Simulation summary

monoclinic Er3NiSi3 (C2/m) / r²SCAN / electrons per atom (filled shells, Er 5d) 2.2 / band centre from the Fermi level (filled shells, Er 5d) -2.38 eV / electrons per atom (filled shells, Ni 3d) 8.9 / band centre from the Fermi level (filled shells, Ni 3d) -2.09 eV / electrons per atom (filled shells, Si 3p) 3.0 / band centre from the Fermi level (filled shells, Si 3p) -2.93 eV
tetragonal Ag2CoI4 (I-42m) / r2SCAN+U+rVV10 shifted to the HSE06 gap / onset of direct absorption at 1 per μm 2.99 eV / computed onset above band gap 0.10 eV / onset of direct absorption at 10 per μm 3.11 eV / direct absorption at 589 nm 0.00 per μm / efficiency of an ideal solar cell 0.5 μm thick by direct absorption 4.7 %
monoclinic Y(CH3ON)2(HCO2)3 (C2) / r2SCAN + SOC / valence spin splitting 0.00 meV / conduction spin splitting 1 meV
rhombohedral HfTi2Fe9 (R-3m) / r²SCAN / states at the Fermi level 0.37 per eV per atom
orthorhombic Fe15Ge (Cmmm) / r²SCAN / volume 11.8 Å³/atom
La2Pt3 (Fdd2) / r²SCAN / interband ε2 (0.5 eV) 81 / interband ε2 (0.75 eV) 50 / interband ε2 (1 eV) 37 / interband ε2 (1.25 eV) 33 / interband ε2 (1.5 eV) 24 / interband ε2 (2 eV) 19
rhombohedral Li4Y3UTe8 (R-3m) / r2SCAN+rVV10 / largest spin moment within a sphere 2.77 μB
hexagonal RbZnF3 (P63/mmc) / HSE06 / computed band gap 6.74 eV
tetragonal PdB2O4 (I-42d) / r2SCAN shifted to the HSE06 gap / refractive index at long wavelengths 1.94 / electronic permittivity 3.74 / refractive index at 589 nm 1.98 / birefringence at long wavelengths 0.051 / birefringence at 589 nm 0.063 / Abbe number 24
orthorhombic YSc2Al2 (Cmcm) / r²SCAN / volume 22.1 Å³/atom
NbNiIrAl (I-4m2) / r²SCAN / permittivity at 633 nm (ε1) 5.2 / permittivity at 633 nm (ε2) 31
trigonal K2MoF6 (P-3m1) / r2SCAN+U / electron density of states mass 5.1 m_e / effective density of conduction states at 300 K 2.9e+20 per cm³ / distance to the next conduction band of its spin 3.51 eV / distance to the conduction bottom of the other spin 1.04 eV / hole mass 9.9 m_e / hole density of states mass 9.2 m_e
monoclinic RbSrPu2I8 (P2/m) / r2SCAN+U / volume 48.4 Å³/atom
triclinic AgSe6Cl2 (P-1) / HSE06 / computed least direct gap 0.69 eV
tetragonal VNi2Al5 (I4/mmm) / r²SCAN / mean Bader basin volume (V) 15.0 Å³ / mean Bader basin volume (Ni) 19.1 Å³ / mean Bader basin volume (Al) 10.5 Å³
triclinic C12H14N2O5 (P-1) / r2SCAN+rVV10 / electrons per atom (filled shells, C 2p) 2.7 / band centre from the valence band top (filled shells, C 2p) -4.32 eV / electrons per atom (filled shells, H 1s) 0.7 / band centre from the valence band top (filled shells, H 1s) -4.87 eV / electrons per atom (filled shells, O 2p) 4.5 / band centre from the valence band top (filled shells, O 2p) -3.09 eV
triclinic Dy(IO3)3·2H2O (P-1) / r2SCAN+rVV10 (remark: 4f levels left out) / computed band gap 4.12 eV
rhombohedral MoMnFe (R-3m) / r²SCAN / magnetisation 0.21 T / spin polarisation at Fermi level -18 %
tetragonal La2NiGa4Sn2 (I4/mmm) / r²SCAN / field gradient Vzz (La) -1.20 ×10²¹ V/m² / field gradient's asymmetry (La) 0.00 / quadrupole coupling size (La) 5.98 MHz / highest NQR line (La) 1.28 MHz / field gradient Vzz (Ni) -0.02 ×10²¹ V/m² / field gradient Vzz (Ga) 0.98 ×10²¹ V/m²
monoclinic Ti5TaN6 (C2/m) / r²SCAN / states at the Fermi level 0.43 per eV per atom
tetragonal YTiNi (P4/nmm) / r²SCAN / field gradient Vzz (Ni) -2.82 ×10²¹ V/m² / field gradient's asymmetry (Ni) 0.00 / quadrupole coupling size (Ni) 11.1 MHz / highest NQR line (Ni) 5.53 MHz
La4Ni3Ge12 (Pmm2) / r²SCAN / electrons per atom (filled shells, Ge 4s) 1.4 / band centre from the Fermi level (filled shells, Ge 4s) -8.53 eV / electrons per atom (filled shells, Ge 4p) 2.7 / band centre from the Fermi level (filled shells, Ge 4p) -3.08 eV
CsYZnBr6 (P312) / r2SCAN+rVV10 / electron mass (in the ab plane) 0.70 m_e / electron mass (along c) 1.5 m_e
triclinic C26H22Br2N2O4 (P-1) / HSE06 / computed least direct gap 4.51 eV / computed band gap with spin-orbit coupling 4.43 eV
tetragonal RbAmTe4 (P4/nbm) / r2SCAN+rVV10 / field gradient Vzz (Rb) -2.18 ×10²¹ V/m² / field gradient's asymmetry (Rb) 0.00 / quadrupole coupling size (Rb) 7.03 MHz / highest NQR line (Rb) 3.52 MHz / field gradient Vzz (Te) 65.8 ×10²¹ V/m² / field gradient's asymmetry (Te) 0.49
hexagonal WMo3Te4S4 (P-6m2) / r2SCAN+rVV10 / bulk modulus 50 GPa
monoclinic Cs2SrCo3F12 (C2/m) / r2SCAN+U shifted to the HSE06 gap / computed onset above band gap 0.01 eV / onset of direct absorption at 10 per μm 4.72 eV / direct absorption at 589 nm 0.00 per μm / efficiency of an ideal solar cell 0.5 μm thick by direct absorption 11.1 %
Y4PtTeSe2 (P2/m) / r2SCAN+rVV10 / bulk modulus 70 GPa
tetragonal Ba2Pt4InBi3 (P-4m2) / r2SCAN+rVV10 / states at Fermi level with spin-orbit coupling 0.58 per eV per atom
LaAg4Sn (F-43m) / r²SCAN / electrons per atom (filled shells, Sn 5s) 1.6 / band centre from the Fermi level (filled shells, Sn 5s) -7.41 eV / electrons per atom (filled shells, Sn 5p) 3.1 / band centre from the Fermi level (filled shells, Sn 5p) -2.76 eV
MgMnZrS4 (Imma) / r2SCAN shifted to the HSE06 gap / computed onset above band gap 1.06 eV / onset of direct absorption at 10 per μm 2.32 eV / direct absorption at 589 nm 1.2 per μm / efficiency of an ideal solar cell 0.5 μm thick by direct absorption 10.9 %
trigonal Rb3NaCd2F9 (P-3m1) / HSE06 / computed gap of one spin 6.87 eV